Q: What does RPBE give for ordered Ba0.5Ca0.5TiO3 (P4/mmm) (under +1.8% shear between [110] and [001])?
A: The average electron effective mass is 0.59 m_e.

Q: What does GGA-PBE give for Pb2TiZrO6 (P4/mmm) (remark: doubtful)?
A: The average electron effective mass is 0.81 m_e.